Simulation summary

r2SCAN+rVV10 gives trigonal PdSeTe (P3m1) a formation energy of -0.3 eV/atom. DFT-LDA gives rhombohedral ordered GaP0.5As0.5 (R3m) a formation energy of -0.4 eV/atom.